## AB-type thermal ALD of Ni on Ni(111) (A = Ni(CH2CHCH2)2, B = 1,3-cyclohexadiene), doses: 10 Pa for 2 s then 100 Pa for 10 s, with 5 s purges, chd: 1,3-cyclohexadiene
a mean-field microkinetic model on r2SCAN+rVV10//rev-vdW-DF2 (worse than guessing on published processes) results
remark: this model missed its lab check; the model has no sink for the precursor's carbon, so any that stays limits growth; unlimited, CVD-like growth from an endless supply of gas, with solid C favoured
net per-cycle Ni growth at 300 °C: 0.96 atoms/nm²
net per-cycle Ni growth at 400 °C: 0.79 atoms/nm²

## thermal Ni(allyl)Cp–Si2H6 ALD of NiSi onto a NiSi(010) slab terminated by both Ni and Si (axes b < a < c), doses: 10 Pa for 2 s then 100 Pa for 10 s, with 5 s purges
a mean-field microkinetic model on optB88-vdW//rev-vdW-DF2 (worse than guessing on published processes) results
remark: this model missed its lab check; growth from the precursor alone may be false; the precursor already loosens a ligand as it lands; the model has no sink for the precursor's carbon, so any that stays limits growth; saturation is unsure, as dense layers rebuild the surface; self-limited growth, off the film's composition, with solid C favoured; not yet steady
net per-cycle Ni growth at 200 °C: 0.21 atoms/nm²
net per-cycle Si growth at 200 °C: 0.43 atoms/nm²